Calculated properties

MgAl2 (space group I41/amd), r2SCAN structure | HSE06 hybrid DFT | specific Sharvin conductance, (001) plane 0.921 ×10¹⁵ S/m² | specific Sharvin conductance, (100) plane 1.00 ×10¹⁵ S/m² | specific Sharvin conductance, (110) plane 1.04 ×10¹⁵ S/m² | specific Sharvin conductance, (101) plane 1.00 ×10¹⁵ S/m² | specific Sharvin conductance, (111) plane 1.04 ×10¹⁵ S/m²
a free-standing (100) film of 6 cation layers cut from cubic (fluorite, Fm-3m) CeO2, with 2 H2O taken up on each face per 29 Å² cell | HSE06 on r2SCAN+rVV10 geometries (remark: not checked against measurements; sensitive to the arrangement of H; the k-mesh can miss a band edge) | E_ea relative to the bulk conduction-band edge (mean of both sides) 3.50 eV
reaction Ru(Me-amd)2(CO)2(g) + 2 AlH3(N(CH3)3)(g) → Ru(s) + 2 AlH2(Me-amd)(g) + 2 N(CH3)3(g) + 2 CO(g) + H2(g), Me-amd: N,N'-dimethylacetamidinate | RPBE//rev-vdW-DF2 (remark: this method missed its lab check, putting depositions too far uphill) | reaction energy (electronic) -0.25 eV | free energy of reaction, ΔG_r, at 200 °C and a partial pressure of 1 bar for each gas -3.33 eV | free energy of reaction, ΔG_r, at 300 °C and a partial pressure of 1 bar for each gas -3.90 eV | free energy of reaction, ΔG_r, at 400 °C and a partial pressure of 1 bar for each gas -4.48 eV
HfZrO4 (space group Pc), Cu on Hf's site, polar orthorhombic phase, Hf and Zr in alternate (001) planes, charge +2, spin 3/2, about C1 symmetry, nucleus: Cu with 4 O at 1.80 to 1.87 Å, part of the defect, 2.78 Å from the atom with the most spin | PBEsol on HSE06 geometries (remark: transition-metal guests' couplings missed their lab check; a lower, rearranged state exists) | ⁶³Cu isotropic hyperfine constant -0.84 MHz | b(⁶³Cu) in A∥ = a + 2b 2.84 MHz
AlH(CH3)I* -> AlH(CH3)* + I* on γ-TiAl(110) with Al termination | rev-vdW-DF2 (remark: this method puts whole depositions too far uphill) | reaction energy with each species adsorbed separately 0.04 eV
amorphous mixed oxide of indium, gallium and zinc in the atomic proportions 1:1:2, O atom (bonded to 1 Ga and 2 Zn; to 1 In, 1 Ga and 2 Zn without the defect; 3.55 Å from the defect) at interstitial H (charge -1; as a hydroxyl; nearest metals Zn at 2.4 Å, Ga at 2.6 Å, Ga at 2.7 Å, Zn at 3.0 Å and Ga at 3.0 Å) | LAK on r2SCAN geometries (remark: such values missed their lab check; a learned potential made the glass; metals trap two of the electrons, and in HSE06 such forms are almost never as stable as charge +1) | ¹⁷O C_Q 3.31 MHz
wurtzite GaN (space group P63mc), sulfur substituting for nitrogen (S_N), charge +1, no free-carrier scattering, 1e20 defects/cm³, averaged over directions | HSE06 (partly with r2SCAN force constants) + T-matrix and Boltzmann transport (remark: the same calculation in r2SCAN missed its lab check on dopants that give free carriers; the defect's scattering is probably a little low) | κ_lat at room temperature with boundary scattering (L = 20 nm) 17.5 W/(m K) | κ_lat at room temperature with boundary scattering (L = 100 nm) 41.3 W/(m K) | κ_lat at room temperature with boundary scattering (L = 1000 nm) 88.0 W/(m K)
a single Cu adatom on Co(0001), unreacted with the surface | RPBE (remark: the same calculation in r2SCAN+rVV10 missed its lab check) | energy required to remove the adatom from the surface to vacuum as a free atom 2.52 eV